Crystal	Case	Functional	Remark	Al 2p3/2 binding energy (referenced to the vacuum level of the adsorbate-free surface, calibrated to one measured line) [eV]
clean α-Al2O3(0001)	surface Al atom (bonded to 6 O; 0.7 Å below the adsorbate-free surface's top heavy atom) beside reacted SiMeCl3 (split into CH3Cl2Si (on Al and O) and Cl (on Al)), coverage 0.73 per nm²	HSE06 ΔSCF on r2SCAN+rVV10 geometries	its lab check passed, but had no case like this; its calibration, in a metal, may not carry over; other products may be lower	78.73